Computed values

| formula | space group | theory | net magnetization [μB per atom] |
|---|---|---|---|
| Y4NiIn3 | P4/mmm | r2SCAN | 0.00 |
| orthorhombic Sc6Fe2Cu | Immm | r2SCAN | 0.14 |